Computed values

| Compound | Symmetry | System | Method | Result |
|---|---|---|---|---|
| trigonal CuNi$_3$Ca$_2$Ge$_2$ | P3m1 | - | DFT (PBEsol) | density of states within about 0.4 eV of the Fermi level 0.518 states/eV per atom; shear modulus (Hill average) 41.28 GPa; Young's modulus (Hill average) 105.2 GPa; elastic constant C11 207.7 GPa; elastic constant C12 77.20 GPa; elastic constant C13 22.85 GPa |
| tetragonal Fe$_2$CoMn | P4/mmm | 2/2 SL | DFT (r2SCAN) | density of states within about 0.4 eV of the Fermi level 0.496 states/eV per atom; spin polarisation near the Fermi level 25.47 %; largest spin moment on one atom 2.922 μB |
| orthorhombic Re$_2$VNbB$_4$ | Amm2 | - | DFT (r2SCAN) | density of states within about 0.4 eV of the Fermi level 0.400 states/eV per atom |
| orthorhombic CuCoTi | Cmcm | - | vdW-DF2 | density of states within about 0.4 eV of the Fermi level 0.552 states/eV per atom |
| hexagonal Ag$_2$Ba | P6/mmm | - | AM05 | density of states within about 0.4 eV of the Fermi level 0.443 states/eV per atom |
| orthorhombic PbSnRh$_{10}$ | Cmmm | 1/1 SL | DFT (PBEsol) | density of states within about 0.4 eV of the Fermi level 1.228 states/eV per atom |
| orthorhombic InIr$_2$Ca$_2$ | Immm | - | vdW-DF-C09 | density of states within about 0.4 eV of the Fermi level 0.498 states/eV per atom |
| Ru2SiGe | Fm-3m | 1 + 1 superlattice | DFT (LDA) | density of states within about 0.4 eV of the Fermi level 0.189 states/eV per atom; shear modulus (Hill average) 102.4 GPa; Young's modulus (Hill average) 272.9 GPa; Poisson's ratio (Hill average) 0.333; longitudinal speed of sound in a polycrystal 6.417 km/s; transverse speed of sound in a polycrystal 3.213 km/s |
| orthorhombic Cr$_2$WReTa$_4$ | Pmm2 | - | DFT (r2SCAN) | density of states within about 0.4 eV of the Fermi level 0.727 states/eV per atom |
| orthorhombic CoTiB$_3$ | Cmcm | - | DFT (r2SCAN) | density of states within about 0.4 eV of the Fermi level 0.246 states/eV per atom |
| rock-salt ZnS | - | - | DFT (PBEsol) | density of states within about 0.4 eV of the Fermi level 0.275 states/eV per atom |
| tetragonal GaAlPtNiZr$_8$ | P4 | 2/2 SL | hybrid DFT (HSE06) | density of states within about 0.4 eV of the Fermi level 0.933 states/eV per atom |